Computed values

tetragonal InMgBr2Cl (P4/mmm, #123) by DFT (LDA) -> ΔH_f -1.42 eV per atom
tetragonal GaP (P4_2/mnm, #136) by DFT-PBEsol -> ΔH_f -0.32 eV per atom [experimental value: GaP (F-43m): formation enthalpy = -101 kJ/mol]
monoclinic Cd2ZnO3 (Cc, #9) by DFT-PBEsol -> ΔH_f -1.15 eV per atom
monoclinic Mg4GeSe3S2 (Cm, #8) by MACE-MPA-0 (machine-learned potential) -> ΔH_f -1.07 eV per atom
monoclinic HfRb2F4Cl2 (C2/m, #12) by SevenNet-0 (machine-learned potential) -> ΔH_f -2.98 eV per atom
cubic GaZnYMg (F-43m, #216) by PET-MAD-S 1.6 (machine-learned potential) -> ΔH_f -0.43 eV per atom
CrB-type NbB by RPA@r2SCAN -> ΔH_f -0.84 eV per atom
Sn2SSe2Te (P3m1) by TM (remark: doubtful: it includes the strain energy of another functional's geometry) -> ΔH_f -0.37 eV per atom
triclinic Zr3HfO8 (P1, #1) by BEEF-vdW -> ΔH_f -3.51 eV per atom
rhombohedral Pb7Se6Te (R3m, #160) by DFT (r2SCAN) -> ΔH_f -0.47 eV per atom
rhombohedral GaSrB2O6 (R-3, #148) by DFT (LDA) -> ΔH_f -2.60 eV per atom
Ta2ZnC (R-3m) by r2SCAN+D3(BJ) -> ΔH_f -0.43 eV per atom
cubic Cu3HfS4 (P-43m, #215) by DFT-PBEsol -> ΔH_f -0.61 eV per atom
trigonal Al2Ga2PAs3 (P3m1, #156) by hybrid DFT (HSE06) (remark: doubtful: it includes the strain energy of another functional's geometry) -> ΔH_f -0.56 eV per atom
orthorhombic Zn4BeS4Se (Imm2, #44) by DFT-PBEsol -> ΔH_f -0.82 eV per atom
rhombohedral InNa2SbBr6 (R3, #146) by DFT-PBEsol -> ΔH_f -1.11 eV per atom
orthorhombic Sn3Si6C (Imm2, #44) by rev-vdW-DF2 -> ΔH_f 0.40 eV per atom
tetragonal InLiSe2 (P-4m2, #115) by vdW-DF-C09 -> ΔH_f -0.87 eV per atom
tetragonal AlK2H5 (P4/mmm, #123) by DFT (r2SCAN) -> ΔH_f -0.32 eV per atom
AlB3P2Sb2 (Cmm2) by hybrid DFT (HSE06) -> ΔH_f 0.14 eV per atom
cubic GaIrRuMg (F-43m, #216) by DFT-PBEsol -> ΔH_f -0.23 eV per atom
ReNi5 (P-62m) by OFR2 -> ΔH_f 0.00 eV per atom
rock-salt AlP (Fm-3m, #225) by BLYP -> ΔH_f -0.39 eV per atom [experimental value: AlP (F-43m): formation enthalpy = -39.8 kcal/mol (298 K)]
Cu3VSe3Te (R3m) by DFT (r2SCAN) -> ΔH_f -0.51 eV per atom